1. orthorhombic AuCu$_{3}$ [Pmm2]: PBEsol (remark: doubtful: two programs disagree under PBEsol) n at 589 nm 1.657, n at 193 nm 1.249